Formula	Symmetry	System	Functional	Relative total energy ΔE of the NiAs-type polymorph [meV per atom]
wurtzite MgTe	P63mc	type: NiAs	r2SCAN+rVV10	23